Computed values

rhombohedral ZnInGaO4 [R3m], cobalt atom occupying a zinc lattice site by DD-RSH-CAM (remark: less sure for a partly filled d or f shell; the host's gap may be too wide; this method missed its lab check) => E(2+/+) - E_VBM 1.05 eV, E_CBM - E(2+/+) 3.42 eV, E(+/0) - E_VBM 2.60 eV, E_CBM - E(+/0) 1.86 eV
amorphous SiO2 with 4.1 OH/nm², reaction [C3H8Si]H* + RuO4 → [C3H8Si]ORuO2(OH)* at a full inhibitor layer of (dimethylamino)trimethylsilane (bound by SiMe3(NMe2) + H* → SiC3H9* + C2H7N; 2.8 per nm²), 1.45 nm² supercell, gas pressure 10 Pa by transition-state theory on rev-vdW-DF2//r2SCAN+rVV10 (remark: not checked against measurements; an unconfirmed saddle; one patch of a glass that a learned potential made; the product can fall back, so it assumes a further step that takes 1 s; the slab has a lower form; with estimated vibrations) => log10(r_net / s⁻¹) per site at 150 °C, competing reactions neglected -9.5, log10(r_net / s⁻¹) per site at 250 °C, competing reactions neglected -8.5, log10(r_net / s⁻¹) per site at 350 °C, competing reactions neglected -9.1